Calculated properties

Q: What does PBEsol on HSE06 geometries give for lanthanum-site aluminum paired with lanthanum-site germanium in A-type La2O3 (charge 0, spin 1/2, about C1 symmetry, nucleus: La with 7 O at 2.34 to 2.76 Å, 3.8 Å from the atom with the most spin, mean of 2 alike) (remark: this charge is never the stable one; the isotropic part lacks core polarization)?
A: The isotropic ¹³⁹La hyperfine coupling a is 34.2 MHz and the axial ¹³⁹La hyperfine coupling b (A∥ = a + 2b) is 2.29 MHz.

Q: What does RPBE on r²SCAN geometries give for tin diffusion by exchange with a vacancy in NbC (Fm-3m) (replacing niobium, with a niobium-site vacancy as its partner) (remark: the same calculation in r2SCAN missed its lab check; the ideal crystal is unstable in this method; an upper bound)?
A: The activation energy of diffusion at a fixed vacancy concentration is 4.56 eV.

Task: estimate the RPBE//rev-vdW-DF2 result for the formation of Ti5Si3(s) + 10 C6H6(g) + 6 SiHCl3(g) + 6 H2(g) from 5 Ti(C6H6)2(g) + 9 SiH2Cl2(g) (remark: this method missed its lab check, putting depositions too far uphill).
Answer: electronic reaction energy -8.31 eV, reaction free energy with each gas at 1 bar (200 °C) -12.75 eV, reaction free energy with each gas at 1 bar (300 °C) -13.65 eV and reaction free energy with each gas at 1 bar (400 °C) -14.55 eV

Task: estimate the DFT (PBEsol) result for a supported Mn_5 cluster on 1L PtSe2 (1T polytype) (best structure from the search, no reaction with the substrate) (remark: the same calculation in r2SCAN+rVV10 missed its lab check; rests on an intact structure that is metastable against reacting with the surface; a lower structure may have been missed; the flat form isn't level).
Answer: binding energy per atom against free atoms (positive if bound) 2.56 eV